Calculated properties

amorphous indium-zinc oxide (1:1 In:Zn), In atom (with a share of the trapped electrons; neighbours O at 2.13, 2.21, 2.29 and 2.36 Å; nearest metal Zn at 2.83 Å; 1.67 Å from the defect) at an O vacancy (charge 0; the missing O was bonded to 2 In and 1 Zn; nearest metals Zn at 1.7 Å, In at 1.7 Å, In at 2.1 Å, In at 3.2 Å and In at 3.4 Å) by LAK on r²SCAN geometries (remark: such values missed their lab check, which had only other elements; a learned potential made the glass; the sign means little, as η is near 1) -> ¹¹⁵In NQCC (C_Q) -188 MHz, electric-field-gradient (EFG) asymmetry η 0.88
InGaZnO4 (amorphous, quench rate = 270 K/ps), In atom (bonded to 5 O at 2.09 to 2.23 Å), quenched structure 3, no defects by r2SCAN (remark: such values missed their lab check, which had only other elements; a learned potential made the glass) -> ¹¹⁵In NQCC (C_Q) 234 MHz, electric-field-gradient (EFG) asymmetry η 0.48
a-In–Ga–Zn–O with cation ratio In:Ga:Zn = 10:1:1, In atom (bonded to 5 O at 2.01 to 2.23 Å), quenched structure 2, no defects by r2SCAN (remark: such values missed their lab check, which had only other elements; a learned potential made the glass) -> ¹¹⁵In NQCC (C_Q) 343 MHz, electric-field-gradient (EFG) asymmetry η 0.70
amorphous indium-gallium oxide (2:1 In:Ga), In atom (bonded to 6 O at 2.08 to 2.35 Å) (the higher in coupling of 2 such), quenched structure 2, no defects by r2SCAN (remark: such values missed their lab check, which had only other elements; a learned potential made the glass) -> ¹¹⁵In NQCC (C_Q) 197 MHz, electric-field-gradient (EFG) asymmetry η 0.34
a-In–Ga–Zn–O with cation ratio In:Ga:Zn = 3:1:2, In atom (bonded to 5 O at 2.16 to 2.36 Å), quenched structure 2, no defects by HSE06 on r²SCAN geometries (remark: such values missed their lab check, which had only other elements; a learned potential made the glass) -> ¹¹⁵In NQCC (C_Q) 129 MHz
a-In–Ga–Zn–O with cation ratio In:Ga:Zn = 5:1:3, In atom (with a share of the trapped electrons; neighbours O at 2.11, 2.14, 2.16 and 2.16 Å; nearest metal In at 2.80 Å; 5.32 Å from the defect) at interstitial H (charge -1; as a hydroxyl; nearest metals Ga at 2.4 Å, Ga at 2.6 Å, Zn at 2.6 Å, In at 2.7 Å and In at 2.8 Å) by HSE06 on r²SCAN geometries (remark: such values missed their lab check, which had only other elements; a learned potential made the glass; it may ionize in a larger cell; metals trap two of the electrons, and in HSE06 such forms are almost never as stable as charge +1; includes a lasting rearrangement of the glass) -> ¹¹⁵In NQCC (C_Q) 227 MHz, electric-field-gradient (EFG) asymmetry η 0.28
amorphous In-Ga-Zn oxide (In:Ga:Zn = 4:2:3), In atom (bonded to 5 O; 3.68 Å from the defect) at interstitial H (charge -1; as a hydroxyl; nearest metals Zn at 2.3 Å, Zn at 2.5 Å, Zn at 2.7 Å, In at 2.7 Å and In at 2.8 Å) by LAK on r²SCAN geometries (remark: such values missed their lab check, which had only other elements; a learned potential made the glass; it may ionize in a larger cell; metals trap two of the electrons, and in HSE06 such forms are almost never as stable as charge +1) -> ¹¹⁵In NQCC (C_Q) 117 MHz
a-In–Ga–Zn–O with cation ratio In:Ga:Zn = 2:1:2, In atom (bonded to 4 O at 2.00 to 2.11 Å) (the higher in coupling of 2 such), quenched structure 1, no defects by LAK on r²SCAN geometries (remark: such values missed their lab check, which had only other elements; a learned potential made the glass) -> ¹¹⁵In NQCC (C_Q) -187 MHz
a-In–Ga–Zn–O with cation ratio In:Ga:Zn = 1:2:1, In atom (bonded to 6 O; 3.68 Å from the defect) at an O vacancy (charge 0; the missing O was bonded to 3 Ga; nearest metals Ga at 1.6 Å, Ga at 1.8 Å, Ga at 2.4 Å, Zn at 2.7 Å and Ga at 3.5 Å) by LAK on r²SCAN geometries (remark: such values missed their lab check, which had only other elements; a learned potential made the glass) -> ¹¹⁵In NQCC (C_Q) 192 MHz
amorphous indium-zinc oxide (1:3 In:Zn), In atom (bonded to 6 O at 2.19 to 2.30 Å), quenched structure 4, no defects by LAK on r²SCAN geometries (remark: such values missed their lab check, which had only other elements; a learned potential made the glass) -> ¹¹⁵In NQCC (C_Q) 130 MHz
a-In–Ga–Zn–O with cation ratio In:Ga:Zn = 4:1:1, In atom (neighbours O at 2.13, 2.14, 2.16 and 2.17 Å; H at 1.84 Å; nearest metal In at 3.17 Å; 1.84 Å from the defect) at an O vacancy holding two H (charge 0; as two H on metals; the missing O was bonded to 4 In; nearest metals In at 2.2 Å, In at 2.2 Å, In at 2.2 Å, In at 2.3 Å and In at 3.7 Å) by r2SCAN (remark: such values missed their lab check, which had only other elements; a learned potential made the glass; includes a lasting rearrangement of the glass) -> ¹¹⁵In NQCC (C_Q) 259 MHz, electric-field-gradient (EFG) asymmetry η 0.56
a-In–Ga–Zn–O with cation ratio In:Ga:Zn = 2:2:1, In atom (bonded to 5 O; 3.07 Å from the defect) at interstitial H (charge -1; as H on metal; nearest metals Ga at 1.8 Å, In at 1.9 Å, Ga at 2.8 Å, In at 3.1 Å and In at 3.3 Å) by LAK on r²SCAN geometries (remark: such values missed their lab check, which had only other elements; a learned potential made the glass; usually not the lowest form at this charge) -> ¹¹⁵In NQCC (C_Q) -200 MHz
amorphous In-Ga-Zn oxide (In:Ga:Zn = 5:1:6), In atom (bonded to 4 O and 1 H; to 4 O without the defect; 2.03 Å from the defect) at an O vacancy holding one H (charge -1; as H on metal; the missing O was bonded to 2 In and 2 Zn; nearest metals Zn at 1.9 Å, In at 2.1 Å, In at 2.1 Å, Zn at 2.5 Å and In at 3.2 Å) by HSE06 on r²SCAN geometries (remark: such values missed their lab check, which had only other elements; a learned potential made the glass; it may ionize in a larger cell; metals trap two of the electrons, and in HSE06 such forms are almost never as stable as charge +1) -> ¹¹⁵In NQCC (C_Q) 233 MHz
a-In–Ga–Zn–O with cation ratio In:Ga:Zn = 2:1:1, In atom (bonded to 5 O; 3.81 Å from the defect) at an O vacancy (charge +2; the missing O was bonded to 3 In and 1 Zn; nearest metals In at 2.4 Å, Zn at 2.5 Å, In at 2.6 Å, In at 2.6 Å and In at 3.4 Å) by LAK on r²SCAN geometries (remark: such values missed their lab check, which had only other elements; a learned potential made the glass) -> ¹¹⁵In NQCC (C_Q) -178 MHz
a-In–Ga–Zn–O with cation ratio In:Ga:Zn = 1:3:6, In atom (bonded to 5 O; 2.80 Å from the defect) at interstitial H (charge -1; as a hydroxyl; nearest metals Zn at 2.4 Å, Zn at 2.4 Å, Zn at 2.6 Å, Ga at 2.7 Å and Ga at 2.8 Å) by LAK on r²SCAN geometries (remark: such values missed their lab check, which had only other elements; a learned potential made the glass; metals trap two of the electrons, and in HSE06 such forms are almost never as stable as charge +1; includes a lasting rearrangement of the glass) -> ¹¹⁵In NQCC (C_Q) 133 MHz
amorphous In2O3, In atom (bonded to 6 O at 2.11 to 2.32 Å), defect-free, quenched sample 2 by LAK on r²SCAN geometries (remark: such values missed their lab check, which had only other elements; a learned potential made the glass) -> ¹¹⁵In NQCC (C_Q) 245 MHz